Computed values

CuZnSn3P5 in C2
functional: HSE06 hybrid DFT
computed minimum direct band gap: 0.89 eV
computed band gap with SOC: 0.89 eV